| compound | symmetry | case | theory | remark | result |
|---|---|---|---|---|---|
| Sr2Au2Al | Fdd2 | (100) surface, 10.8 Å film | HSE06 | - | electronic density of states near the Fermi level (within about 0.2 eV) 0.383 states/eV per atom |
| SbSeO | C2 | - | rVV10 | - | calculated band gap 0.53 eV |
| CsBC4N4 | C2/c | neutral B vacancy, 40-atom cell, from the pure elements | r2SCAN | - | energy of formation 4.20 eV |
| ullmannite-type IrBiSe | - | - | LDA | - | median photon energy of the optical transitions 2.471 eV |
| W2S3Se | P1 | Te substituting for S (site 2 of 3), 1 in 18 | r²SCAN+D3(BJ) | - | energy of substitution 1.53 eV |
| TaIrCoAl | P4mm | - | HSE06 | - | electronic density of states near the Fermi level (within about 0.4 eV) 0.436 states/eV per atom |
| Ga3Al2P4Sb | Cm | (010) surface plane, 3.9 Å thick film | r2SCAN | - | ionisation energy 5.76 eV |
| CoCu2Al3 | P3m1 | (11-20) surface plane, 8.2 Å thick film | HSE06 | - | magnetic moment per atom 0.27 μ_B/atom |
| HfZrTa2Si2 | - | (100)-oriented film, slab thickness of about 8 Å | LDA | - | electronic density of states near the Fermi level (within about 0.2 eV) 1.046 states/eV per atom |
| Ir4CuAl5 | P4/mmm | - | r2SCAN | - | mean atomic volume 13.3 A^3/atom |
| NaLiY2F8 | Cmcm | neutral native lithium interstitial, 24-atom supercell, elemental reference states | r²SCAN+D3(BJ) | - | energy of formation 1.16 eV |
| InGaSTe | R3m | 2D sheet, 2-layer | r²SCAN+D3(BJ)-ATM+SOC | doubtful | electron affinity (EA) 4.87 eV |
| Y3TaPt12 | P4/mmm | neutral platinum vacancy (site 2 of 5), 32 atoms per supercell | r²SCAN-L | - | electronic density of states near the Fermi level (within about 0.4 eV) 0.482 states/eV per atom |
| Ba3FeBi2O9 | P-3m1 | neutral oxygen vacancy (next to 2 Bi), 30 atoms per supercell | MS0 | - | electronic density of states near the Fermi level (within about 0.4 eV) 0.108 states/eV per atom; spin polarization near the Fermi level 25.84 %; net spin magnetic moment per cell 7.809 μ_B; highest spin moment of any atom 3.515 μ_B |
| YScIrNi | F-43m | - | r²SCAN+rVV10 | - | electronic density of states near the Fermi level (within about 0.4 eV) 0.531 states/eV per atom |
| K2Ag2TiSe4 | C222 | Sr substituting for K, 1 in 8 | HSE06 | - | lattice constant a 6.161 Å; unit-cell parameter b 13.55 Å; unit-cell edge length c 6.129 Å; ⟨d⟩ from the doped site to its 18 NNs 3.893 Å; relative change in volume per atom -0.952 % |